Simulation summary

At the r2SCAN level, the Σ17 (410)[001] symmetric tilt grain boundary in rock-salt TiC shows a shortest C-C distance of 1.40 Å, a shortest C-Ti distance of 1.98 Å and a shortest Ti-Ti distance of 2.81 Å.